Calculations on a neutral Sb vacancy (site 5 of 6) in InAl5Sb6 (Pm) (24-atom cell) with r2SCAN+rVV10 yield a computed gap between filled and empty levels of 0.000 eV. With HSE06, we obtain for a neutral Sb monovacancy (next to 4 Ga) in InGa₄AlSb₆ (P2) (24-atom host supercell) a computed gap between filled and empty levels of 0.000 eV. With optB88-vdW, we obtain for Hf2SeTe3 (P-3m1) a computed gap between filled and empty levels of 0.000 eV. Calculations on Ag3AsS4 (Pmn21) with GW (G0W0@HSE06) yield a computed gap between filled and empty levels of 1.413 eV.